Calculations on the (100) surface of tetragonal Fr2I4Sn [I4/mmm, No. 139] (9.2 Å film) with MS0 (remark: doubtful: it includes the strain energy of another functional's geometry) yield a surface energy of 0.1 J/m².
With DFT-PBEsol, we obtain for trigonal Ba5O14V5 [P-3m1, No. 164] a density of states within about 0.4 eV of the Fermi level of 0.389 states/eV per atom, a spin polarisation near the Fermi level of 51.00 % and a largest spin moment on one atom of 1.379 μB.
Calculations on a 2D sheet of monoclinic ReSe4Zr [C2/m, No. 12] (1 layer) with DFT (LDA) (remark: doubtful: the cells may differ in a second way, such as a distortion that only some of them made, so their differences needn't come from the stated change) yield a density of states within about 0.2 eV of the Fermi level of 0.509 states/eV per atom.
With r2SCAN+SOC, we obtain for a neutral missing W atom (next to 6 Ta and 2 W) in rhombohedral Ta2W3 [R-3m, No. 166] (35-atom cell, Ta-rich) a formation energy of 3.3 eV.